DFT results

Crystal  Symmetry  Method  Result
Tl2MnCl3F  Immm  r2SCAN+U+rVV10  E(VB) − E(VB−1) in the spin channel of the valence-band maximum 0.10 eV
rhombohedral Cl6PuSb  R-3, #148  r2SCAN+rVV10  E(VB) − E(VB−1) in the spin channel of the valence-band maximum 0.08 eV; ΔE to VB top of opposite spin 1.21 eV
Sr2BiFeO6  P21/c  r2SCAN+U  E(VB) − E(VB−1) in the spin channel of the valence-band maximum 0.56 eV
alluaudite-type AgAs3H2Mn3O12  -  r2SCAN+U  E(VB) − E(VB−1) in the spin channel of the valence-band maximum 0.03 eV
triclinic K2Mn(SeO4)2·2H2O  P-1, #2  r2SCAN+U  E(VB) − E(VB−1) in the spin channel of the valence-band maximum 0.02 eV
cubic AgF6FeK2  Fm-3m, #225  r2SCAN+U  E(VB) − E(VB−1) in the spin channel of the valence-band maximum 0.24 eV
tetragonal BaBr4Mn  I41/amd, #141  r2SCAN+U+rVV10  E(VB) − E(VB−1) in the spin channel of the valence-band maximum 0.00 eV
tetragonal Br2Cl5Cs3Mn2  I4/mmm, #139  r2SCAN+U+rVV10  E(VB) − E(VB−1) in the spin channel of the valence-band maximum 0.00 eV